B2 CoGa (Pm-3m), +6.75% shear strain between [001] and [110]; r²SCAN (remark: without LO-TO splitting); highest phonon wavenumber at q = 0 (without LO–TO splitting) 290 1/cm
Pb2SeS (C2/m, no. 12); PET-OMAD-S (machine-learned potential); volume 27.0 Å³/atom
Cu2ZnZrSe4 (I-4, no. 82); r²SCAN; electron band mass 0.59 m₀
Au2PdZn (P4/mmm); SOGGA (remark: without LO-TO splitting); highest phonon wavenumber at q = 0 (without LO–TO splitting) 196 1/cm